{"formula": "Ir3Mn", "sg": "P63/mmc", "xc": "SevenNet-0 (machine-learned potential)", "remark": "not the ground state", "isotropic shear modulus μ (Hill approximation) [GPa]": 63.97, "polycrystalline Young's modulus (Hill) [GPa]": 176.3, "c11 [GPa]": 337.2, "c12 [GPa]": 204.1, "c13 [GPa]": 177.9, "c33 [GPa]": 367.4}
{"formula": "tetragonal GeO2(100) surface", "case": "6.6 Å film", "measured": "bulk GeO2 (rutile, P42/mnm): optical gap = 5.35 eV (direct-allowed transition)", "xc": "HSE06@PBE", "calculated bandgap energy [eV]": 4.1}
{"formula": "AuZn5(010) surface", "sg": "P21/m", "case": "12.0 Å film", "xc": "r2SCAN+SOC", "work function [eV]": 4.1}
{"formula": "InGaTe3", "sg": "C2", "xc": "hybrid DFT (HSE06)", "average volume per atom [Å^3/atom]": 35}
{"formula": "Ca2LaPt2", "sg": "I4/mmm", "xc": "SCAN+rVV10", "electronic density of states near the Fermi level (within about 0.4 eV) [states/eV per atom]": 0.575}
{"formula": "Fr2MoOCl5", "sg": "I4mm", "xc": "hybrid DFT (HSE06)", "cell parameter a [angstrom]": 7.495, "unit-cell parameter c [angstrom]": 10.66, "density [g/cc]": 4.079, "mean nearest-neighbor separation [angstrom]": 2.556, "smallest interatomic separation [angstrom]": 1.661}
{"formula": "Se8Ta3W", "case": "two-dimensional (2D) nanosheet", "xc": "HSEsol", "work function [eV]": 5.6}
{"formula": "PbTa2V2O11", "sg": "R-3m", "xc": "hybrid DFT (HSE06)", "E_f [eV/atom]": -2.6}
{"formula": "ordered NbAs0.375P0.625", "sg": "Amm2", "case": "neutral vacancy on the niobium sublattice (site 6 of 6), 32-atom cell, from the pure elements", "xc": "hybrid DFT (HSE06)", "remark": "doubtful: it includes the strain energy of another functional's geometry", "E_f [eV]": 4.7}
{"formula": "BaNiO2", "sg": "Cmcm", "case": "nickel-site indium, 1 in 8", "xc": "DFT (r2SCAN)", "ΔE_sub [eV]": 1.4}
{"formula": "Br2CsIn", "sg": "C2/c", "xc": "MACE-MPA-0 (machine-learned potential)", "remark": "doubtful: it relaxed to a cell whose proportions differ from the given one's by over 8%", "B_0 [GPa]": 8}
{"formula": "1T-VS2", "sg": "P-3m1", "case": "Ti substituting for V, 1 in 9", "xc": "BEEF-vdW", "electronic density of states near the Fermi level (within about 0.4 eV) [states/eV per atom]": 0.592, "spin polarization P close to the Fermi level [%]": 25.90, "net spin magnetic moment per cell [μ_B]": 6.177, "maximum spin magnetic moment on a single atom [μ_B]": 0.797}